DFT results

At the DFT-PBE level, the (001) surface of CsRhPb4 in P4/nbm (another cut) shows a surface energy per unit area of 0.25 J/m². According to r²SCAN+rVV10, cubic Ta2MoAu (1 1 1) in Fm-3m, no. 225 has a surface energy per unit area of 2.73 J/m².